DFT results

| Compound | Case | Theory | Remark | Result |
|---|---|---|---|---|
| AlH<sub>3</sub>(N(CH<sub>3</sub>)<sub>3</sub>) on F-precovered Ru(0001), 11.8 F per nm² | 1.02 nm² surface supercell | rev-vdW-DF2 | an adsorbed state may be short-lived; it may split as it lands | net Bader charge on the adsorbate 1.17 e; work function change on adsorption -1.98 eV; highest harmonic wavenumber of the adsorbate 3053 cm-1 |
| BCl<sub>3</sub>-adsorbed fluorinated α-Al<sub>2</sub>O<sub>3</sub>(1-102) slab with 8.2 terminal and 8.2 bridging F per nm² | molecularly adsorbed at 0.82 per nm² | r2SCAN+rVV10 | the surface is metastable, as it has a lower form; a bond of the surface opens | net Bader charge on the adsorbate 0.08 e; vacuum level shift on adsorption -1.97 eV |
| SiH(NMe2)3 adsorbed on fluorinated bixbyite Y2O3(111), with 3.1 bridging F per nm² | molecularly adsorbed at 0.52 per nm² | r2SCAN+rVV10 | - | net Bader charge on the adsorbate 0.09 e; vacuum level shift on adsorption -0.12 eV |
| CHOH adsorbed on the Rh(111) surface with 1.9 preadsorbed Cp ligands per nm² | 1.57 nm² surface supercell | rev-vdW-DF2 | - | net Bader charge on the adsorbate -0.17 e; work function change on adsorption 0.08 eV; highest harmonic wavenumber of the adsorbate 3245 cm-1 |
| IrF<sub>6</sub> on B/Ir(111) at an B precoverage of 21.3 atoms/nm² | 1.03 nm² surface supercell | rev-vdW-DF2 | the surface itself rearranges; an adsorbed state may be short-lived; the search may have missed a lower arrangement of the layer | net Bader charge on the adsorbate -2.13 e; work function change on adsorption 1.59 eV; highest harmonic wavenumber of the adsorbate 649 cm-1 |
| nitrogen atom adsorbed on the clean (110) facet of GaP | surface coverage 0.80 /nm² | r2SCAN+rVV10 | a bond of the surface opens | net Bader charge on the adsorbate -1.73 e; vacuum level shift on adsorption -0.05 eV; magnitude of the adsorbate's Hirshfeld spin moment 0.26 μB |
| SiH<sub>2</sub>I<sub>2</sub> adsorbed on Si-terminated TaSi<sub>2</sub>(10-12) precovered with 6.5 I per nm² | 1.53 nm² surface supercell | rev-vdW-DF2 | the surface itself rearranges; an adsorbed state may be short-lived; it may split as it lands; the search may have missed a lower arrangement of the layer | net Bader charge on the adsorbate 0.01 e; work function change on adsorption -0.13 eV; highest harmonic wavenumber of the adsorbate 2195 cm-1 |
| Al(EtCp)Cl adsorbed on Al-terminated NiAl(100) | - | rev-vdW-DF2 | an adsorbate's ring lies on the surface, and has nearly left its metal; some starts fell apart, so it may be short-lived | net Bader charge on the adsorbate -3.15 e; work function change on adsorption (one adsorbate per 1.0 nm²) -0.10 eV; highest harmonic wavenumber of the adsorbate 2993 cm-1 |
| Ru(cyclo[CH2CHCHCHCHCH]) adsorbed on Ru/Si-terminated CsCl-type RuSi(110) precovered with 14.4 Si per nm² | 0.97 nm² surface supercell | rev-vdW-DF2 | - | net Bader charge on the adsorbate -0.37 e; work function change on adsorption -0.67 eV; highest harmonic wavenumber of the adsorbate 3101 cm-1 |
| SiCl<sub>4</sub>(ads) on Si-terminated t-WSi<sub>2</sub>(112) with preadsorbed Si (14.5 nm⁻²) | 1.24 nm² surface supercell | rev-vdW-DF2 | an adsorbed state may be short-lived; the search may have missed a lower arrangement of the layer | net Bader charge on the adsorbate -0.04 e; work function change on adsorption -0.13 eV; highest harmonic wavenumber of the adsorbate 591 cm-1 |
| acetylacetone (enol) adsorbed on hydroxylated monoclinic ZrO2(001), with 7.5 bridging OH per nm² | molecularly adsorbed at 0.93 per nm² | r2SCAN+rVV10 | at best metastable, as a reacted form is lower in r2SCAN+rVV10 | net Bader charge on the adsorbate -0.01 e; vacuum level shift on adsorption -0.94 eV |
| TiCpCl3 adsorbed on Al-terminated Al3Ti(110) precovered with 2.9 CH3CH(CH2)CH3 per nm² | 1.4 nm² surface supercell | rev-vdW-DF2 | the program warned about an electronic state; the search may have missed a lower arrangement of the layer | net Bader charge on the adsorbate -0.86 e; work function change on adsorption -0.50 eV; highest harmonic wavenumber of the adsorbate 3153 cm-1 |
| CO<sub>2</sub> on hydroxylated monoclinic HfO<sub>2</sub>(001) with 7.6 bridging OH per nm² | molecularly adsorbed at 0.95 per nm² | r2SCAN+rVV10 | a bond of the surface opens | net Bader charge on the adsorbate -0.22 e; vacuum level shift on adsorption 0.64 eV |
| pyridine adsorbed on GaAs(100)-(2×2), ending in As-S pairs | molecularly adsorbed at 0.78 per nm² | r2SCAN+rVV10 | - | net Bader charge on the adsorbate 0.12 e; vacuum level shift on adsorption -0.92 eV |
| CO adsorption on AlN(0001) covered by OH on 0.75 and H<sub>2</sub>O on 0.25 of the top Al atoms | molecularly adsorbed at 1.00 per nm² | r2SCAN+rVV10 | the slab has an unscreened polarization field; the surface is metastable, as it has a lower form | net Bader charge on the adsorbate 0.00 e; vacuum level shift on adsorption -0.02 eV |
| surface-bound C2 on aluminum-terminated Ni<sub>2</sub>Al<sub>3</sub>(10-11) | - | rev-vdW-DF2 | - | net Bader charge on the adsorbate -2.48 e; work function change on adsorption (one adsorbate per 1.21 nm²) 0.29 eV; highest harmonic wavenumber of the adsorbate 1391 cm-1 |